FeSiN2 (Pna21, #33) | r²SCAN | max. atomic moment 3.09 μ_B | magnetization 0.00 T | energy of the lowest non-ferromagnetic order relative to the ferromagnetic state -73 meV per magnetic atom
Yb2Ba3O5Cl2 (I4/mmm, #139) | r²SCAN+rVV10 (remark: the magnetic order is undecided) | magnetic moment 0.0 μB per atom